{"formula": "SiO2 on (001) silicon", "case": "Si dangling bond (backed by three Si, a model of the Pb1 centre) with P in place of the Si (charge 0; 0.6 Å into the Si from the interface; nearest its centre are P at 0.0 Å, Si at 2.3 Å and Si at 2.3 Å) in a stack", "xc": "PBEsol on HSE06 geometries", "remark": "atoms' shifts narrowly missed their lab check; one small model of the interface", "defect-induced initial-state Si 2p binding-energy shift for one atom 2.3 Å from the defect center (lower-valued of 2 site types at that distance) [eV]": 0.22, "average initial-state Si 2p BE shift due to the defect for the 2 atoms in the higher-valued of 2 groups 2.3 Å from its center [eV]": 0.34, "defect-induced initial-state O 1s binding-energy shift for one atom 3.3 Å from the defect center (lower-valued of 2 site types at that distance) [eV]": -0.03, "average initial-state O 1s BE shift due to the defect for the 2 atoms in the higher-valued of 2 groups 3.3 Å from its center [eV]": 0.04, "initial-state O 1s binding energy shift due to the defect, for a single atom 3.5 Å from the defect centre [eV]": -0.05, "average initial-state O 1s BE shift due to the defect for 2 atoms 3.7 Å from its center [eV]": -0.04}